Computed values

Task: estimate the DFT-r2SCAN result for orthorhombic NbBiO4 (Cmc21, No. 36) ((001)-plane biaxial strain: -1%).
Answer: longest center-to-vertex distance in the Bi coordination polyhedron 2.741 Å and εzz (z normal to the (001) plane) 0.819 %

Task: estimate the r²SCAN+D3(BJ) result for monoclinic Bi2BaO4 (C2/m, No. 12) (at 1.5 gigapascals).
Answer: longest center-to-vertex distance in the Bi coordination polyhedron 2.310 Å and ΔV/V -5.162 %

Task: estimate the r²SCAN+D3(BJ) result for monoclinic Bi2SrO4 (C2/m, No. 12) ((100)-plane biaxial strain: +1.5%).
Answer: longest center-to-vertex distance in the Bi coordination polyhedron 2.299 Å

Q: What does DFT-PBEsol give for monoclinic BiScO3 (Cc, No. 9) ((001)-plane biaxial strain: +1.5%)?
A: The longest center-to-vertex distance in the Bi coordination polyhedron is 2.492 Å and the εzz (z normal to the (001) plane) is -0.983 %.

Task: estimate the DFT-r2SCAN result for monoclinic BiLaNa2TeS3 (Pm, No. 6) (+0.5% [001] uniaxial strain).
Answer: longest center-to-vertex distance in the Bi coordination polyhedron 3.055 Å and mean transverse strain ε_trans -0.161 %

Q: What does DFT-r2SCAN give for monoclinic Bi2Ni (C2/m, No. 12) (+2.4% [001] uniaxial strain)?
A: The longest center-to-vertex distance in the Bi coordination polyhedron is 3.016 Å and the mean transverse strain ε_trans is -0.600 %.

Task: estimate the DFT-r2SCAN result for orthorhombic Bi2CsF7 (Cmmm, No. 65) (at 2.5 gigapascals).
Answer: longest center-to-vertex distance in the Bi coordination polyhedron 2.325 Å and ΔV/V -4.324 %

Q: What does DFT-r2SCAN give for monoclinic BiYNa2Te3Se (Pm, No. 6) ((010)-plane biaxial strain: +1%)?
A: The longest center-to-vertex distance in the Bi coordination polyhedron is 3.178 Å and the εzz (z normal to the (010) plane) is -0.510 %.

Q: What does DFT-HSE06 give for orthorhombic Al2BiLaO6 (Imm2, No. 44) (+3% [100] uniaxial strain)?
A: The longest center-to-vertex distance in the Bi coordination polyhedron is 3.069 Å and the mean transverse strain ε_trans is -0.500 %.

Q: What does DFT-r2SCAN give for orthorhombic Bi2CaBaO4I2 (Amm2, No. 38) ((001)-plane biaxial strain: +1%)?
A: The longest center-to-vertex distance in the Bi coordination polyhedron is 2.250 Å and the εzz (z normal to the (001) plane) is -0.990 %.

Q: What does DFT-r2SCAN give for monoclinic BiKO2 (C2/c, No. 15) ((010)-plane biaxial strain: +2%)?
A: The longest center-to-vertex distance in the Bi coordination polyhedron is 2.367 Å and the εzz (z normal to the (010) plane) is -1.988 %.

Q: What does DFT-HSE06 give for Rb2LiBi (Cmcm) (-1% biaxial strain in the (001) plane)?
A: The longest center-to-vertex distance in the Bi coordination polyhedron is 2.744 Å and the εzz (z normal to the (001) plane) is 0.780 %.

Task: estimate the DFT-r2SCAN result for monoclinic BiInO4 (P2/c, No. 13) ((001)-plane biaxial strain: -1.5%).
Answer: longest center-to-vertex distance in the Bi coordination polyhedron 2.156 Å and εzz (z normal to the (001) plane) 1.347 %

Task: estimate the DFT-HSE06 result for NaBiHf2O6 (Imm2) (-1% uniaxial strain along [001]).
Answer: longest center-to-vertex distance in the Bi coordination polyhedron 2.572 Å and mean transverse strain ε_trans 0.277 %

Task: estimate the DFT-r2SCAN result for BiSbIn2O6 (Pmn21).
Answer: longest center-to-vertex distance in the Bi coordination polyhedron 2.218 Å

Task: estimate the DFT-r2SCAN result for orthorhombic Bi2SiO5 (Cmc21, No. 36).
Answer: longest center-to-vertex distance in the Bi coordination polyhedron 2.546 Å